With WC, we obtain for tetragonal AlFeMn$_{2}$ (space group P4/mmm, tetragonal) (remark: doubtful: it includes the strain energy of another functional's geometry) an E$_{form}$ of -0.09 eV/atom.